First-principles data

## GaMe3 adsorbed on α-cristobalite SiO2(101) with 4.9 single silanols per nm², coverage 0.61 per nm², intact
HSE06-D3//r2SCAN+rVV10 results
remark: the same calculation in r2SCAN+rVV10 missed its lab check
adsorption energy (negative if bound): -0.83 eV

## 4H-SiC in P6₃mc, Si-site Cu, on the hexagonal site of Si, net spin 2 μB at charge -1 and 1 μB at charge -2
DD-r2SCAN results
remark: such values missed their lab check
relaxation energy (charge -1, from the geometry of charge -2): 0.28 eV
Huang Rhys factor (charge -1, from the geometry of charge -2): 4.3
effective phonon energy (charge -1, along the -1/-2 configuration coordinate): 53 meV
relaxation energy (charge -2, from the geometry of charge -1): 0.28 eV
Huang Rhys factor (charge -2, from the geometry of charge -1): 4.3
effective phonon energy (charge -2, along the -1/-2 configuration coordinate): 54 meV